1. monoclinic Y3ScGa4O12 (Pm): HSE06 average Ga-site bond length (6 nearest neighbors) 1.987 Å
2. monoclinic K3CeAs2S8 (P2_1/c): MACE-MPA-0 (machine-learned potential) wavenumber of the lowest-lying optical phonon at the Brillouin zone centre (negative if imaginary) 14.27 1/cm
3. monoclinic Sr2ZrHfO6 (C2/m): SevenNet-0 (machine-learned potential) bulk modulus B_0 156 GPa
4. tetragonal TaCo4Al5 (P4/mmm), +0.5% biaxial strain in the (001) plane: PBEsol DOS near E_F (about ±0.2 eV) 0.499 states/eV per atom, ΔE vs. the undeformed cell 0.671 meV/atom, mean in-plane stress (negative in compression) 1.549 GPa
5. Lu2Zn3Si (Fmmm), on the lattice of Sc2Zn3Si: HSE06 DOS near E_F (about ±0.4 eV) 0.388 states/eV per atom
6. tetragonal K2LiAg3V2O8 (P-4), +1% biaxial strain in the (001) plane: GW (G₀W₀@r²SCAN) theoretical band-gap energy 3.40 eV
7. tetragonal Sn2TiO4 (P4_2/mbc), +1.5% biaxial strain in the (001) plane: PBEsol hole effective mass m_h* harmonically averaged over directions 0.803 m_e, ΔE vs. the undeformed cell 2.608 meV/atom, mean in-plane stress (negative in compression) 2.071 GPa
8. half-Heusler TiNiGe (F-43m), +0.8% uniaxial strain along [111]: SCAN average electron effective mass 0.86 m_e
9. mu-Ta7Co6, +2% uniaxial strain along [0001]: PBEsol atomic volume 14.0 Å^3/atom
10. Pb2Sn3HgTe6 (C2/m), -2.4% uniaxial strain along [010]: r2SCAN a 19.91 Å, b 4.410 Å, cell length c 9.071 Å, density ρ 7.439 g/cm3, average nearest-neighbor distance ⟨d_NN⟩ 3.137 Å, shortest center-to-vertex distance in the Hg coordination polyhedron 3.132 Å
11. orthorhombic CrRh (Pmma), +3.6% shear strain between [010] and [001]: LAK DOS near E_F (about ±0.2 eV) 1.050 states/eV per atom, Fermi velocity averaged over the Fermi surface 3.463 10⁵ m/s
12. PdSn (Pnma), +1.5% uniaxial strain along [100], other dimensions held: PET-MAD-S 1.6 (machine-learned potential) ΔE vs. the undeformed cell 1.864 meV/atom, uniaxial stress (tension positive) 2.010 GPa